HSE predicts that Hg₈Cd₇RhO₁₆ (space group C2/m) (remark: with spin-orbit coupling) has an energy relative to the most stable decomposition products of 41 meV per atom. r²SCAN predicts that Y₂Pt₂In (space group P4/mbm) (remark: with spin-orbit coupling) has an energy relative to the most stable decomposition products of 37 meV per atom. r²SCAN gives Ni₂Bi₃ (space group R3̄c) (remark: with spin-orbit coupling) an energy relative to the most stable decomposition products of 86 meV per atom. r2SCAN+rVV10 gives NaCuTe (space group P4/nmm) (remark: with spin-orbit coupling) an energy relative to the most stable decomposition products of 34 meV per atom. HSE gives BiInO₄ (space group P2/c) (remark: with spin-orbit coupling) an energy relative to the most stable decomposition products of 69 meV per atom. r2SCAN+rVV10 gives ScBr (space group R3̄m) an energy relative to the most stable decomposition products of 24 meV per atom and a Fermi-level density of states of 0.59 per eV per atom. r²SCAN gives B2 LuAu (space group Pm-3m) (remark: with spin-orbit coupling) an energy relative to the most stable decomposition products of 31 meV per atom. r²SCAN predicts that ScNbN₂ (space group R3̄m) has an energy relative to the most stable decomposition products of 139 meV per atom and a Fermi-level density of states of 0.36 per eV per atom.